VGaO4 in F-43m, cubic
functional: PET-OMat-S+D3(BJ) (machine-learned potential)
G_H: 18.26 GPa
Hill Young's modulus E_H: 51.28 GPa
single-crystal elastic constant C11: 103.6 GPa
single-crystal elastic constant C12: 82.00 GPa
single-crystal elastic constant C44: 25.94 GPa
Voigt-Reuss-Hill Poisson ratio ν_VRH: 0.404

Sn4Ag in Ccce, orthorhombic
functional: MACE-MPA-0 (machine-learned potential)
remark: without LO-TO splitting
highest phonon wavenumber at q = 0 (without LO–TO splitting): 127 cm⁻¹

NbPd3Zn2 in P4/mmm
functional: DFT-r2SCAN
c-axis resistivity–mean free path product: 14.06 10⁻¹⁶ Ω m²

fluorite-type CoSi2 in Fm-3m, cubic
functional: DFT-r2SCAN
electron-phonon mass enhancement parameter λ: 0.388
electronic MFP λ_e (T = 300 K): 11.11 nm